According to RPA+ on HSE06's orbitals, lanthanum hopping between interstitial positions in monoclinic O$_2$Zr (+3 charge state) (remark: this method missed its lab check) has a migration barrier (along [1 -1 0]) of 2.16 eV.